First-principles data

Crystal; Space group; Case; Method; Remark; Result
OZr3; P6322, no. 182; Ni dopant on a Zr site (Ni_Zr), site fraction 1/18; HSE; -; substitution energy 1.5 eV
Al6CaPd; P4/mmm, no. 123; Cu dopant on a Pd site (Cu_Pd), site fraction 1/4; rMS-RPBEl; doubtful: it includes the strain energy of another functional's geometry; substitution energy 1.7 eV
Ba2NiP; R3m; (11-20) surface, 8.2 Å film; r²SCAN; doubtful: it includes the strain energy of another functional's geometry; surface energy 0.5 J/m²
AuIn4Pd; P4/mmm, no. 123; neutral interstitial B atom (B_i), 24 atoms/cell; r²SCAN; -; maximum displacement of a host atom from its unrelaxed position 0.628 Å
Sr3VN3; Cmcm; neutral Sr vacancy (site 1 of 2), 28-atom cell; GW (G0W0@r2SCAN); doubtful; "calculated widest DOS gap near the Fermi level EF 1.028 eV; calculated HOMO-LUMO gap 1.028 eV"
BaPdSi3; I4mm, no. 107; Sb dopant on a Si site (Sb_Si) (5-fold site), site fraction 1/15; r²SCAN; -; average DOS within approximately ±0.4 eV of the Fermi level 0.320 states/eV per atom
RuSnTiV; F-43m, no. 216; (110) face, slab thickness = 8.9 Å; vdW-DF-cx; doubtful: it includes the strain energy of another functional's geometry; surface energy 2.2 J/m²
RbAgS3; -; (001) film, about 10 Å thick (on the ordered crystal's own axes), with O for the outermost S; sX-LDA; -; ionization energy 4.7 eV
Au2NiSn4; C2/m, no. 12; -; GGA-PBEsol; -; average DOS within approximately ±0.4 eV of the Fermi level 0.433 states/eV per atom
LaAg2Si2; I4/mmm; (100) surface, 4.3 Å film; HSEsol; -; work function φ 3.7 eV
Au3La3Mg2Sn; Amm2, no. 38; Zn dopant on a Mg site (Zn_Mg), site fraction 1/8; r²SCAN; -; average DOS within approximately ±0.4 eV of the Fermi level 0.597 states/eV per atom
Cu2Hf3PtZn3; P31m, no. 157; neutral Pt-on-Zn antisite (Pt_Zn), 27-atom supercell, elemental reference states; GGA-PBEsol; -; formation enthalpy -1.0 eV